β-Si3N4 (P63/m), Ga on Si's site, neutral, 1 unpaired electron, 1e20 defects/cm³, averaged over directions / HSE06 (partly with r2SCAN force constants) + T-matrix and Boltzmann transport (remark: the same calculation in r2SCAN missed its lab check; leaves out scattering by the defect's spin or reorientation; may not be converged in the phonon mesh; this method makes the pure crystal's conductivity far too high) / added thermal resistivity at 300 K: 7.5 m K/kW